First-principles data

monoclinic HfO2, Hf-site Nb adjacent to O-site S, charge 0, spin 1/2, on the O site with 3 Hf at a mean 2.08 Å, about C1 symmetry, nucleus: Nb with 6 O at 2.09 to 2.23 Å and 1 S at 2.31 Å, part of the defect and with the most spin | DD-PBE0 on HSE06 geometries (remark: not checked against measurements) | quadrupole coupling eQVzz/h of ⁹³Nb 87.1 MHz